Within r2SCAN on r2SCAN+rVV10 geometries, a free-standing (112) film of 4 cation layers cut from tetragonal (P42/nmc) ZrO2 (indexed on a 3.6 × 3.6 × 5.2 Å cell, bare) (remark: not checked against measurements) is found to have a bulk energy difference ΔE, parent phase minus monoclinic (P21/c) phase of 79.8 meV per cation.
Within HSE06 on r2SCAN+rVV10 geometries, a freestanding HfO2 membrane with (011) faces and 5 cation layers, derived from the polar oIII polymorph (Pca2_1) (polar along c, both faces bare) (remark: not checked against measurements) is found to have a bulk energy difference ΔE, parent phase minus monoclinic (P21/c) phase of 72.4 meV per cation and a vacuum level difference between the polar faces (positive minus negative) of -1.65 eV.
an unsupported 6-cation-layer Hf0.5Zr0.5O2 (112) slab cleaved from the tetragonal P42/nmc phase (orientation given in the axes of a 3.6 × 3.6 × 5.2 Å cell, Hf planes alternating with Zr planes, both faces clean) was studied in LDA on r2SCAN+rVV10 geometries (remark: not checked against measurements), where its bulk energy difference ΔE, parent phase minus monoclinic (P21/c) phase equals 84.7 meV per cation.